DFT results

AgInRuH6 in P312, on the lattice of KInRuH6
functional: PBEsol
remark: doubtful: a control may not isolate what it is meant to, or may not be quite as described
mean distance to the nearest neighbour: 1.862 Å
mean distance from the Ag site to its 6 nearest neighbours: 2.391 Å

SrAlO3 in Pm-3m, under +3% shear between [110] and [001]
functional: r2SCAN
mean distance to the nearest neighbour: 2.050 Å
shortest distance from Al to its first shell of neighbours: 1.899 Å
longest distance from Al to its first shell of neighbours: 1.899 Å

TiIrAgAl6 in P4mm, at the lattice parameters of TiIrCuAl6
functional: r2SCAN
mean distance to the nearest neighbour: 2.538 Å
mean distance from the Ag site to its 10 nearest neighbours: 2.659 Å

ordered Ga0.6Al0.4As0.2Sb0.8 in Imm2, +1.5% [010] uniaxial strain, lateral dimensions fixed
functional: HSE06
mean distance to the nearest neighbour: 2.620 Å
shortest distance from As to its first shell of neighbours: 2.529 Å
longest distance from As to its first shell of neighbours: 2.562 Å